Calculations on NaCeBrCl4 (C2/m) with r2SCAN+rVV10 yield a calculated band gap of 1.48 eV.